Relaxed structures from a DFT study of Mg on C's site next to O on C's site in C (Fd-3m)

They can include metastable forms, forms that only their symmetry keeps from distorting, and reference structures, such as a clean host or a free molecule. Many lattices were held, and may come from another functional. Learned potentials proposed many of the starting structures, and made any amorphous part.

A supercell with the defect (214 C, 1 Mg and 1 O atoms, charge +1, net moment 3 μB), relaxed in HSE06:
216
Lattice="0 0 10.6793 0 -10.6793 0 10.6793 0 0" pbc="T T T"
C 4.004 -10.234 0.447
C 5.773 -8.45 0.45
C 2.252 -8.421 0.448
C 0.448 -6.668 0.447
C 4.011 -6.667 0.447
C 2.232 -4.901 0.448
C 5.776 -4.896 0.446
C 9.341 -4.905 0.448
C 4.004 -3.116 0.446
C 7.543 -3.145 0.446
C 2.222 -1.336 0.438
C 5.782 -1.337 0.445
C 7.537 -10.228 0.46
C 9.324 -8.408 0.473
C 7.552 -6.661 0.451
C 0.453 -3.155 0.453
C 9.323 -1.503 0.476
C 0.595 -10.048 0.595
C 3.123 -9.339 1.339
C 4.892 -7.561 1.34
C 1.341 -7.55 1.34
C 3.119 -5.784 1.338
C 6.666 -5.78 1.34
C 10.234 -5.784 1.341
C 1.342 -4.021 1.341
C 4.893 -4.003 1.336
C 8.448 -4.021 1.341
C 3.112 -2.225 1.335
C 6.672 -2.232 1.331
C 1.345 -0.428 1.344
C 4.892 -0.446 1.338
C 8.48 -0.45 1.312
C 6.647 -9.343 1.364
C 10.238 -9.306 1.361
C 8.442 -7.529 1.366
C 10.232 -2.291 1.373
C 2.244 -10.233 2.243
C 5.773 -10.236 2.237
C 9.357 -10.235 2.219
C 4.007 -8.452 2.23
C 7.558 -8.45 2.236
C 2.23 -6.668 2.23
C 5.783 -6.674 2.228
C 9.342 -6.658 2.243
C 0.448 -4.901 2.231
C 4.006 -4.893 2.227
C 7.558 -4.898 2.231
C 2.225 -3.116 2.225
C 5.783 -3.115 2.226
C 9.342 -3.148 2.249
C 0.439 -1.336 2.222
C 4.004 -1.336 2.226
C 7.573 -1.344 2.215
C 0.449 -8.421 2.251
C 1.339 -9.339 3.122
C 4.892 -9.344 3.123
C 8.455 -9.346 3.113
C 3.117 -7.563 3.116
C 6.67 -7.562 3.122
C 10.235 -7.548 3.13
C 1.338 -5.784 3.119
C 4.894 -5.783 3.117
C 8.45 -5.779 3.125
C 3.116 -4.004 3.115
C 6.672 -4.005 3.116
C 10.235 -4.019 3.126
C 1.336 -2.225 3.111
C 4.894 -2.226 3.114
C 8.456 -2.233 3.117
C 3.123 -0.445 3.123
C 6.678 -0.447 3.111
C 10.236 -0.447 3.113
C 0.447 -10.234 4.004
C 4.009 -10.235 4.008
C 7.566 -10.236 4.002
C 2.23 -8.452 4.007
C 5.784 -8.454 4.008
C 9.346 -8.454 4.005
C 0.448 -6.667 4.01
C 4.006 -6.674 4.006
C 7.562 -6.674 4.008
C 2.227 -4.893 4.005
C 5.784 -4.895 4.006
C 9.344 -4.896 4.009
C 0.446 -3.116 4.004
C 4.005 -3.115 4.005
C 7.562 -3.117 4.005
C 2.227 -1.336 4.004
C 5.786 -1.338 4.003
C 9.344 -1.337 4.003
C 3.123 -9.344 4.891
C 6.674 -9.346 4.893
C 10.236 -9.345 4.891
C 1.34 -7.561 4.891
C 4.896 -7.564 4.896
C 8.453 -7.564 4.892
C 3.117 -5.783 4.893
C 6.673 -5.785 4.895
C 10.235 -5.778 4.889
C 1.337 -4.003 4.892
C 4.894 -4.005 4.894
C 8.453 -4.008 4.892
C 3.115 -2.226 4.894
C 6.673 -2.227 4.892
C 10.235 -2.227 4.891
C 1.338 -0.446 4.891
C 4.894 -0.445 4.893
C 8.454 -0.447 4.891
C 2.238 -10.236 5.773
C 5.78 -10.236 5.779
C 9.345 -10.235 5.781
C 0.45 -8.45 5.772
C 4.009 -8.454 5.783
C 7.565 -8.456 5.783
C 2.229 -6.674 5.782
C 5.785 -6.675 5.785
C 9.344 -6.662 5.767
C 0.447 -4.896 5.776
C 4.006 -4.895 5.783
C 7.562 -4.895 5.782
C 2.227 -3.115 5.782
C 5.784 -3.115 5.783
C 9.344 -3.123 5.775
C 0.446 -1.337 5.781
C 4.003 -1.338 5.785
C 7.563 -1.337 5.78
C 1.365 -9.343 6.647
C 10.237 -7.531 6.638
C 4.893 -9.346 6.674
C 8.457 -9.346 6.669
C 3.122 -7.562 6.67
C 6.674 -7.567 6.674
C 1.341 -5.78 6.665
C 4.896 -5.785 6.672
C 8.452 -5.786 6.667
C 3.117 -4.005 6.671
C 6.671 -4.008 6.671
C 10.234 -4.019 6.66
C 1.332 -2.232 6.671
C 4.893 -2.227 6.672
C 8.453 -2.242 6.658
C 3.112 -0.447 6.678
C 6.662 -0.445 6.661
C 10.233 -0.447 6.667
C 0.461 -10.228 7.537
C 9.35 -8.421 7.528
C 0.446 -3.145 7.543
C 4.003 -10.236 7.565
C 7.56 -10.243 7.56
C 5.784 -8.456 7.564
C 2.237 -8.45 7.558
C 0.451 -6.661 7.551
C 4.008 -6.674 7.561
C 7.561 -6.674 7.561
C 2.232 -4.898 7.558
C 5.783 -4.895 7.561
C 9.342 -4.903 7.555
C 4.006 -3.117 7.561
C 7.561 -3.122 7.56
C 9.343 -1.35 7.555
C 2.216 -1.344 7.572
C 5.781 -1.337 7.562
C 10.394 -9.16 8.255
C 1.366 -7.529 8.442
C 3.125 -5.779 8.45
C 10.235 -5.784 8.447
C 1.342 -4.021 8.447
C 8.446 -4.024 8.446
C 10.23 -2.286 8.424
C 8.37 -0.531 8.37
C 3.113 -9.346 8.454
C 6.669 -9.346 8.457
C 4.892 -7.564 8.452
C 8.453 -7.555 8.453
C 6.668 -5.786 8.451
C 4.892 -4.008 8.452
C 3.118 -2.233 8.456
C 6.659 -2.242 8.452
C 1.313 -0.45 8.479
C 4.892 -0.447 8.454
C 5.781 -10.235 9.344
C 4.005 -8.454 9.345
C 0.474 -8.408 9.324
C 7.528 -8.421 9.35
C 2.243 -6.658 9.342
C 5.767 -6.662 9.344
C 9.34 -6.667 9.34
C 0.448 -4.905 9.34
C 4.01 -4.896 9.344
C 7.556 -4.903 9.341
C 9.335 -3.155 9.334
C 2.249 -3.148 9.342
C 5.775 -3.123 9.344
C 0.477 -1.503 9.322
C 7.555 -1.35 9.342
C 4.003 -1.337 9.344
C 2.22 -10.235 9.356
Mg 9.617 -10.177 9.617
C 1.361 -9.306 10.238
C 4.891 -9.345 10.236
C 3.131 -7.548 10.234
C 6.639 -7.531 10.236
C 10.23 -7.544 10.23
C 1.341 -5.784 10.233
C 4.89 -5.779 10.235
C 8.448 -5.784 10.235
C 3.127 -4.019 10.234
C 6.661 -4.019 10.233
C 10.234 -4.029 10.234
C 1.374 -2.291 10.232
C 8.424 -2.287 10.23
C 4.891 -2.227 10.234
C 3.113 -0.447 10.236
C 6.667 -0.447 10.233
O 10.291 -0.929 10.291
C 8.255 -9.159 10.393

A supercell with the defect (214 C, 1 Mg and 1 O atoms, charge +1, net moment 1 μB), relaxed in HSE06:
216
Lattice="0 0 10.6793 0 -10.6793 0 10.6793 0 0" pbc="T T T"
C 4.007 -10.233 0.445
C 7.586 -10.23 0.419
C 2.24 -8.438 0.446
C 5.781 -8.447 0.443
C 4.007 -6.672 0.446
C 2.231 -4.894 0.447
C 5.774 -4.901 0.449
C 0.446 -3.125 0.445
C 4.007 -3.115 0.446
C 2.23 -1.334 0.442
C 5.786 -1.334 0.444
C 0.53 -10.15 0.529
C 9.348 -8.394 0.474
C 0.453 -6.657 0.453
C 7.557 -6.659 0.451
C 9.343 -4.896 0.451
C 7.533 -3.152 0.456
C 9.183 -1.52 0.643
C 3.119 -9.343 1.336
C 6.683 -9.336 1.326
C 10.237 -9.33 1.344
C 1.338 -7.557 1.338
C 4.893 -7.563 1.337
C 3.116 -5.785 1.337
C 6.667 -5.782 1.341
C 10.237 -5.777 1.343
C 1.338 -4.005 1.338
C 4.891 -4.006 1.337
C 8.448 -4.019 1.347
C 3.115 -2.224 1.334
C 6.662 -2.23 1.341
C 1.34 -0.437 1.339
C 4.896 -0.444 1.333
C 8.453 -7.535 1.355
C 10.228 -2.258 1.37
C 8.438 -0.452 1.361
C 2.238 -10.235 2.238
C 5.788 -10.233 2.221
C 9.345 -10.233 2.231
C 4.006 -8.453 2.226
C 0.446 -8.438 2.24
C 7.567 -8.449 2.227
C 2.228 -6.672 2.228
C 5.782 -6.675 2.227
C 9.345 -6.661 2.238
C 0.447 -4.894 2.231
C 4.003 -4.895 2.226
C 7.558 -4.901 2.233
C 2.225 -3.112 2.225
C 5.777 -3.118 2.229
C 0.442 -1.334 2.23
C 4.006 -1.334 2.225
C 9.341 -3.148 2.26
C 7.534 -1.337 2.252
C 1.336 -9.343 3.118
C 4.896 -9.342 3.113
C 8.453 -9.343 3.117
C 3.115 -7.565 3.115
C 6.672 -7.565 3.116
C 10.234 -7.557 3.124
C 1.337 -5.785 3.116
C 4.893 -5.785 3.115
C 8.452 -5.784 3.123
C 3.114 -4.005 3.114
C 6.67 -4.006 3.116
C 10.234 -4.018 3.131
C 1.334 -2.224 3.115
C 4.89 -2.226 3.115
C 8.449 -2.23 3.126
C 3.119 -0.444 3.119
C 6.662 -0.444 3.126
C 10.234 -0.445 3.117
C 0.445 -10.233 4.007
C 4.005 -10.235 4.005
C 7.561 -10.234 4.007
C 2.226 -8.453 4.006
C 5.784 -8.454 4.005
C 9.344 -8.453 4.007
C 0.447 -6.672 4.007
C 4.005 -6.675 4.005
C 7.562 -6.677 4.006
C 2.226 -4.895 4.003
C 5.782 -4.897 4.005
C 9.343 -4.901 4.009
C 0.446 -3.115 4.007
C 4.003 -3.116 4.003
C 7.559 -3.119 4.007
C 2.225 -1.334 4.005
C 5.776 -1.336 4.007
C 9.342 -1.335 4.008
C 3.113 -9.342 4.896
C 6.673 -9.344 4.895
C 10.234 -9.343 4.895
C 1.338 -7.563 4.893
C 4.894 -7.565 4.894
C 8.453 -7.564 4.895
C 3.115 -5.785 4.893
C 6.672 -5.787 4.893
C 10.234 -5.784 4.889
C 1.337 -4.006 4.89
C 4.893 -4.006 4.892
C 8.451 -4.013 4.888
C 3.115 -2.226 4.89
C 6.669 -2.228 4.891
C 10.233 -2.226 4.894
C 1.333 -0.444 4.896
C 4.89 -0.445 4.89
C 8.452 -0.446 4.894
C 2.221 -10.233 5.787
C 5.776 -10.235 5.776
C 9.342 -10.233 5.785
C 4.005 -8.454 5.784
C 7.563 -8.455 5.787
C 0.443 -8.447 5.781
C 2.227 -6.675 5.782
C 5.783 -6.676 5.783
C 9.344 -6.661 5.772
C 0.449 -4.901 5.773
C 4.005 -4.897 5.782
C 7.561 -4.896 5.779
C 2.229 -3.118 5.776
C 5.782 -3.117 5.782
C 9.344 -3.132 5.768
C 0.444 -1.334 5.786
C 4.007 -1.336 5.775
C 7.56 -1.341 5.776
C 10.236 -7.531 6.649
C 8.45 -2.259 6.646
C 1.326 -9.336 6.683
C 4.895 -9.344 6.672
C 8.46 -9.345 6.677
C 3.116 -7.565 6.672
C 6.674 -7.564 6.674
C 1.341 -5.782 6.667
C 4.893 -5.787 6.672
C 8.451 -5.779 6.667
C 3.117 -4.006 6.67
C 6.669 -4.012 6.669
C 10.236 -4.022 6.655
C 1.341 -2.23 6.662
C 4.892 -2.228 6.668
C 3.126 -0.444 6.661
C 6.655 -0.448 6.655
C 10.222 -0.445 6.679
C 9.346 -8.389 7.525
C 0.457 -3.152 7.532
C 9.341 -1.374 7.538
C 2.252 -1.338 7.534
C 7.555 -10.253 7.555
C 0.419 -10.23 7.586
C 4.007 -10.234 7.561
C 5.787 -8.455 7.563
C 2.227 -8.449 7.567
C 0.451 -6.659 7.557
C 4.007 -6.677 7.562
C 7.557 -6.659 7.557
C 2.233 -4.901 7.558
C 5.78 -4.896 7.56
C 9.345 -4.896 7.558
C 4.008 -3.119 7.558
C 7.558 -3.131 7.558
C 5.776 -1.341 7.56
C 8.303 -0.634 8.303
C 10.255 -9.177 8.422
C 8.446 -7.525 8.445
C 1.347 -4.019 8.448
C 6.647 -2.259 8.45
C 10.253 -2.272 8.424
C 3.126 -2.23 8.449
C 1.362 -0.452 8.438
C 3.117 -9.343 8.453
C 6.677 -9.345 8.46
C 4.895 -7.564 8.453
C 1.356 -7.535 8.452
C 3.123 -5.784 8.452
C 6.667 -5.779 8.451
C 10.238 -5.775 8.45
C 4.888 -4.013 8.451
C 8.451 -4.012 8.451
C 4.895 -0.446 8.451
C 0.644 -1.521 9.182
C 2.232 -10.233 9.345
C 5.786 -10.233 9.342
O 9.284 -9.752 9.284
C 4.008 -8.453 9.344
C 0.474 -8.394 9.348
C 7.525 -8.389 9.346
C 2.238 -6.661 9.344
C 5.772 -6.661 9.343
C 9.344 -6.651 9.344
C 0.451 -4.896 9.343
C 4.009 -4.901 9.343
C 7.558 -4.896 9.344
C 2.26 -3.149 9.341
C 5.768 -3.132 9.344
C 9.348 -3.136 9.348
C 7.538 -1.374 9.34
C 4.008 -1.335 9.342
Mg 9.969 -0.498 9.967
C 1.344 -9.33 10.236
C 4.896 -9.343 10.234
C 3.124 -7.557 10.234
C 6.649 -7.531 10.236
C 10.243 -7.525 10.243
C 1.343 -5.777 10.236
C 4.889 -5.784 10.234
C 8.451 -5.775 10.238
C 3.131 -4.018 10.234
C 6.656 -4.022 10.236
C 10.238 -4.013 10.238
C 1.37 -2.259 10.228
C 4.894 -2.226 10.233
C 3.118 -0.445 10.234
C 6.679 -0.445 10.222
C 8.423 -9.178 10.255
C 8.425 -2.272 10.253
